K2TaSbO6 (space group R3); r2SCAN; total magnetic moment per atom: 0.00 μ_B/atom
Hf2Ta2O9 (space group Pma2); r2SCAN; total magnetic moment per atom: 0.00 μ_B/atom
AlSnF5 (space group P2_1/c); r2SCAN; total magnetic moment per atom: 0.00 μ_B/atom
SbSiTe3 (space group R-3); r2SCAN+rVV10; total magnetic moment per atom: 0.00 μ_B/atom
BaLa2ZnTe5 (space group I4/mcm); r2SCAN; total magnetic moment per atom: 0.00 μ_B/atom
CuCl2 (space group Pnnm); r2SCAN; total magnetic moment per atom: 0.00 μ_B/atom
germanium(II) telluride (space group Pnma); r2SCAN+rVV10; total magnetic moment per atom: 0.00 μ_B/atom
ScSiSe3 (space group R-3); r2SCAN+rVV10; total magnetic moment per atom: 0.00 μ_B/atom
Rb2SnTe4 (space group P2_1/c); r2SCAN+rVV10; total magnetic moment per atom: 0.00 μ_B/atom
bismuth tungsten oxide (space group C2/c); r2SCAN; total magnetic moment per atom: 0.00 μ_B/atom
ZrMoO2F6 (space group Amm2); r2SCAN+U+rVV10; total magnetic moment per atom: 0.00 μ_B/atom
SrCa2LaIr (space group Cmcm); r2SCAN; total magnetic moment per atom: 0.00 μ_B/atom
Cs2Tl8Al10HfGe9O40 (space group P1); HSE06; total magnetic moment per atom: 0.00 μ_B/atom
Sr2Rh4B3 (space group C2); r2SCAN; total magnetic moment per atom: 0.00 μ_B/atom
AgCuZn2Au2Si2Te8 (space group P1); r2SCAN; total magnetic moment per atom: 0.00 μ_B/atom
RbK2TbV2O8 (space group P-3m1); r2SCAN+rVV10 (remark: 4f moments left out); total magnetic moment per atom: 0.00 μ_B/atom
BaMn2Ge2 (space group I4/mmm); r2SCAN; total magnetic moment per atom: 0.00 μ_B/atom
lutetium triiodide (space group R-3c); r2SCAN; total magnetic moment per atom: 0.00 μ_B/atom
K2Li2Cu3Ge2C6 (space group P-3m1); PBEsol; total magnetic moment per atom: 0.00 μ_B/atom
SbF2 (space group P-3); vdW-DF-cx; total magnetic moment per atom: 0.00 μ_B/atom
InGa3N4 (space group Pmn21); HSE06; total magnetic moment per atom: 0.00 μ_B/atom
ZrTeS (space group C2/m); r2SCAN+rVV10; total magnetic moment per atom: 0.00 μ_B/atom
MoReAl2Si2 (space group P4mm); r2SCAN; total magnetic moment per atom: 0.00 μ_B/atom
RbLuF4 (space group Pnma); r2SCAN; total magnetic moment per atom: 0.00 μ_B/atom